When monoclinic TaOBr₃ (C2/m, No. 12) is calculated with r²SCAN+rVV10, the bulk modulus is 26 GPa.